## hexafluorobutadiene adsorbed on α-cristobalite SiO2(101) with 4.9 Si-CH3 per nm², coverage 0.61 per nm², intact
ωB97M-V//r2SCAN+rVV10 results
remark: not checked against measurements; at best metastable, as a reacted form is lower in r2SCAN+rVV10
adsorption energy E_ads (negative = exothermic): -0.34 eV

## RhAl (rhodium aluminide) [Pm-3m], freestanding 0.96-nm-diameter nanowire oriented along the [111] direction, wire stoichiometry Al14Rh14, 28 atoms in the 1D unit cell
PBEsol on rescaled r2SCAN geometries results
remark: this method missed its lab check on elements' work functions
work function: 4.64 eV

## amorphous organosilica (SiCOH) with a quarter of its siloxane linkages replaced by Si-CH2-Si (represented by Si32C16O48H32), one NH3 molecule
PBE0-D3(BJ) on r2SCAN+rVV10 geometries results
remark: not checked against measurements; the glass is a bond-switching model; in some cells a lower path may be missing, or the top is approximate, as no saddle converged, or what the saddle joins is unconfirmed
median activation energy of permeability for 5 model cells (peak of the lowest-barrier path across the glass, gas-phase reference): 0.29 eV
median percolation barrier for diffusion through 5 glass cells, each measured from its deepest site: 0.78 eV

## rutile titanium(IV) oxide [P42/mnm], v(O), charge +1, spin 1/2, about Cs symmetry, nucleus: O with 3 Ti at 1.87 to 1.99 Å, 1.99 Å from the atom with the most spin
PBEsol on HSE06 geometries results
remark: the defect's images may have set the spin's place; its structure isn't quite that of the measured centre
isotropic ¹⁷O HFCC: 4.73 MHz
uniaxial hyperfine constant b of the oxygen-17 nucleus (A∥ = a + 2b): -2.26 MHz
Voronoi spin population of the atom: 0.015 electrons

## polar orthorhombic (Pca21) ZrO2 with Sc on 6.25% of the cation sites and F on 3.12% of the anion sites, stress-free, one quasi-random Zr30Sc2O62F2 cell
r2SCAN+rVV10 results
volume per cation site: 33.87 Å³
mean displacement of the anions along the polar axis from the cubic fluorite positions: 0.287 Å

## the gas-phase reaction Ir(EtCp)(CO)2 → Ir(CO)2 + EtCp
a collision-limit estimate on ωB97M-V//PBE0-D3(BJ) results
remark: not checked against measurements; spin-orbit coupling is treated only roughly
log10 k∞ (s⁻¹), upper bound, 200 °C: -22.6
log10 k∞ (s⁻¹), upper bound, 300 °C: -15.2
log10 k∞ (s⁻¹), upper bound, 400 °C: -10.1

## two-atom system of uncharged K and Sr in free space, collision treated classically, repulsive wall only, lowest state found, as a function of relative translational energy
scalar-relativistic CCSD(T) results
remark: not checked against measurements
transport cross-section σtr at E = 100 eV: 4.60 Å²
transport cross-section σtr at E = 300 eV: 2.60 Å²
transport cross-section σtr at E = 1000 eV: 1.24 Å²

## Ru(c-C(CH2CH2)CHCHCHCHCH)(CH2CHCHCH2)* → Ru(CH2CHCHCH2)* + c-C(CH2CH2)CHCHCHCHCH* on Ru(10-15)
RPBE//rev-vdW-DF2 results
remark: a bond is so stretched that an adsorbate may be little more than its pieces; the barrier may be too low, as DFT didn't follow the whole path
energy barrier for the surface reaction from the adsorbed initial state: 0.40 eV

## bare, unpassivated (100) TiN, C atom (bonded to 2 H, C and S) of intact adsorbed EtSH, surface concentration Γ = 0.86 nm⁻²
PBEsol ΔSCF on r2SCAN+rVV10 geometries results
remark: not checked against measurements; the hole is probably overscreened in this small cell
core-level C 1s binding-energy shift (relative to C bonded to 2 H, C and S in gaseous EtSH, after adding the adsorbate-free surface's work function): -2.24 eV

## wurtzite beryllium monoxide [P63mc], Ge(Be)
DD-RSH-CAM results
remark: the host's gap may be too wide
transition level ε(2+/0) measured from the VBM: 6.72 eV
transition level ε(2+/0) measured down from the CBM: 4.95 eV
transition level ε(0/1−) measured from the VBM: 8.73 eV
transition level ε(0/1−) measured down from the CBM: 2.94 eV
transition level ε(1−/2−) measured from the VBM: 9.10 eV
transition level ε(1−/2−) measured down from the CBM: 2.58 eV

## gaseous AsO2(OH), name: hydroxodioxoarsenic
ωB97M-V//ωB97X-D3(BJ) results
remark: not checked against measurements
vertical ionization energy: 12.09 eV
adiabatic ionisation potential (AIP): 11.51 eV
vertical electron affinity: 0.83 eV
adiabatic electron affinity: 2.42 eV
anion vertical detachment energy: 3.55 eV

## non-crystalline InGaZnO4 formed by cooling at 270 kelvin per picosecond, Ga atom (bonded to 5 O; to 6 O without the defect; 2.25 Å from the defect) at interstitial H (charge -1; as a hydroxyl; nearest metals Ga at 2.2 Å, Ga at 2.3 Å, Ga at 2.6 Å, Zn at 2.7 Å and Ga at 2.8 Å)
DFT (r2SCAN) results
remark: such values missed their lab check; a learned potential made the glass; metals trap two of the electrons, and in HSE06 such forms are almost never as stable as charge +1; includes a lasting rearrangement of the glass
⁷¹Ga quadrupolar coupling constant C_Q: 17.2 MHz
asymmetry parameter η of the electric field gradient tensor: 0.65